First-principles data

When a Li_Sc center in rhombohedral Sc3IrO6 [R-3, no. 148] is calculated with r2SCAN, against HSE06's band edges, the deepest defect level measured from the nearest band edge is 1.26 eV.
When tetragonal BiInO4 [I4_1md, no. 109] (ion: Cu, by: interstitial, directions: 1) is calculated with r2SCAN (on a learned potential's structures, which DFT didn't relax again where its forces were small, with any size correction from that potential's own relaxations), the lowest energy barrier for long-range migration of interstitial Cu is 0.191 eV.
When tetragonal YFe4Ge2 [P4_2/mnm, no. 136] (elements: metals) is calculated with r2SCAN meta-GGA, the lowest antisite pair formation energy is 1.58 eV.
We ran r2SCAN meta-GGA on an Ar_i center in monoclinic Co6Al19 [C2/m, no. 12] (remark: with one Al atom pushed out of its site, with the framework broken) and found that its binding energy of a single interstitial Ar atom is -3.77 eV.
We ran r2SCAN meta-GGA on antiperovskite Co3SnC and found that its G-modulus is 105 GPa and its modulus of elasticity in tension is 272 GPa.
When the (112) surface of VCo2B4 [Immm] is calculated with r2SCAN meta-GGA (remark: on (112), O next to V, H to B, Co and V), the Ea(H2O* dissociation, r2SCAN) is 0.95 eV, the energy barrier for dissociating gaseous H2O on the surface (r²SCAN) is 0.21 eV, the r2SCAN energy of H2O fragments coadsorbed on neighboring sites is -0.50 eV and the H2O dissociation TS energy (r2SCAN) is 0.21 eV.
We ran r2SCAN meta-GGA on Ba4Sn11IrO16 [P1] and found that its E_form is -1.73 eV atom⁻¹.
When orthorhombic NaV3O7 [Pnma, no. 62] is calculated with r2SCANh, the atomic volume is 12.5 Å³ per atom.
When rhombohedral In3Te2 [R-3m, no. 166] is calculated with r2SCAN meta-GGA, the E_form is -0.34 eV atom⁻¹.
We ran HSE06 hybrid DFT on orthorhombic CsTmCdSe3 [Cmcm, no. 63] (remark: 4f levels left out) and found that its computed band gap is 3.15 eV.
We ran r2SCAN meta-GGA on monoclinic Sc4ZrN5 [C2/m, no. 12] and found that its G-modulus is 173 GPa and its modulus of elasticity in tension is 413 GPa.
When interstitial O in Zr3Ti2Si3 [P63/mcm] is calculated with r2SCAN meta-GGA, the binding energy of a single interstitial O atom is 6.08 eV, the volume occupied by a single inserted O atom is -3.2 Å^3 and the change in total magnetic moment of the cell on adding one O atom is 0.01 Bohr magnetons.
We ran r2SCAN meta-GGA on Y4GeS3 [R-3m] and found that its compression modulus is 84 GPa.
We ran r2SCAN+rVV10 on monoclinic InTe5 [Cm, no. 8] and found that its E_form is -0.08 eV atom⁻¹.
We ran B3LYP on Cu8CdZn15Al8S32 [I-4] and found that its total magnetic moment per atom is 0.00 Bohr magnetons per atom.
We ran r2SCAN+U on trigonal Sc4V2O9 [P-3c1, no. 165] and found that its computed band gap is 1.48 eV.
When interstitial H in Y4Si3 [I-43d] is calculated with r2SCAN meta-GGA, the binding energy of a single interstitial H atom is 0.01 eV, the volume occupied by a single inserted H atom is 2.9 Å^3 and the change in total magnetic moment of the cell on adding one H atom is 0.00 Bohr magnetons.
When the (11-2) surface plane of monoclinic CdGaF5 [C2/c, no. 15] is calculated with r2SCAN meta-GGA, the specific surface energy is 0.43 J/m².
When orthorhombic InSbSe3 [Cmc2_1, no. 36] is calculated with r2SCAN+rVV10, the E_form is -0.45 eV atom⁻¹.
When tetragonal ordered Cd0.2Zn0.8Te [I-4, no. 82] is calculated with HSE06 hybrid DFT, the computed Eg (direct) is 2.14 eV and the computed band gap including spin-orbit coupling is 1.83 eV.
We ran r2SCAN meta-GGA on the (121) surface of GdFeO3 [Pnma] and found that its specific surface energy is 1.25 J/m².
We ran r2SCAN meta-GGA on the (010) surface plane of orthorhombic Tl2Sr3O6 [Pbam, no. 55] (remark: with the H2O split) and found that its adsorption energy of H2O at a cation site is -1.41 eV and its adsorption energy difference (CO minus H2O) at a metal or metalloid cation site is 1.07 eV.
When tetragonal LiCuIn2Te4 [I-4, no. 82] is calculated with HSEsol, the atomic volume is 30.6 Å³ per atom.
When a neutral v_Ag center in monoclinic AgMgGaTe3 [Cm, no. 8] (Ag-rich) is calculated with r2SCAN meta-GGA, the formation energy is 0.47 eV.